Simulation summary

SrCdSi in P-6m2 / GGA-PBE / ρ_0λ within the basal plane 28.20 10⁻¹⁶ Ω m² / ρλ along the c-axis 33.51 10⁻¹⁶ Ω m²